Calculated properties

reaction Ta(N(CH3)2)2N* + H* → Ta(N(CH3)2)N* + HN(CH3)2* on N-terminated ε-TaN(10-11) | harmonic transition-state theory on rev-vdW-DF2 (remark: this method missed its lab check on barriers; the saddle is only one stage's, and another may be higher; DFT didn't follow the whole path) | log10(kf/s⁻¹) at 200 °C, per site at unit coverages: -11.5 | log10(kf/s⁻¹) at 300 °C, per site at unit coverages: -7.1 | log10(kf/s⁻¹) at 400 °C, per site at unit coverages: -4.0 | log10 of the reverse rate constant in s⁻¹ at 300 °C, per site at unit coverages: 4.0
aminated m-HfO2(001) (3.8 bridging NH2/nm², 3.8 bridging OH/nm²), etch step *Hf + *NH2 + HF(g) + NH3(g) → *Hf-F + NH3(g) + NH3(g) (HF turning NH2 into NH3, with NH3 as the proton's relay), 1.06 nm² cell | RPBE//r2SCAN+rVV10 (remark: not checked against measurements; a better way to the gas may need less; the surface is metastable, as it has a lower form) | total desorption energy of both volatile products: 0.44 eV
HfZrO4 (P2_1), substitutional Cr on the Zr site, an ordered alloy | r2SCAN (remark: this charge state isn't settled) | nearest-neighbour distance dNN of Cr (neighbour: O), charge +2: 1.65 Å | magnitude of the Cr displacement from its lattice site for defect charge +2: 0.24 Å | nearest-neighbour distance dNN of Cr (neighbour: O), charge +1: 1.65 Å | magnitude of the Cr displacement from its lattice site for defect charge +1: 0.31 Å | nearest-neighbour distance dNN of Cr (neighbour: O), charge -4: 1.96 Å | magnitude of the Cr displacement from its lattice site for defect charge -4: 0.87 Å
gas-phase reaction Ta(NtBu)(NEt2)3 → Ta(NtBu)(NEt2)2 + NEt2 | PBE0-D3(BJ) | d(Ta-N) to the leaving ligand in the reactant: 2.004 Å | total Wiberg-Mayer bond index to the leaving ligand: 0.91 | relaxed force constant of the breaking bond: 311 N/m | total Bader charge of the departing ligand in the reactant complex: -0.56 e | bond snapping energy (electronic, unrelaxed fragments): 413 kJ/mol